Calculated properties

We ran r2SCAN+rVV10 on the band of the O-H stretch of weakly hydrogen-bonded OH bonded to Si (the higher in wavenumber of 2 such; 2 modes per cell) at the reacting site before the step O-H* + InMe3 → O-InMe2* + CH4 on α-cristobalite SiO2(101) surface with 4.9 single silanol groups per nm² (supercell cross-section 1.6 nm²) and found that its average length of the stretching bonds is 0.964 angstrom, its bond-parallel Cartesian force constant k_∥ between the two bonded atoms is 48.9 eV/Å² and its H-bond contact distance between H and O is 2.55 angstrom.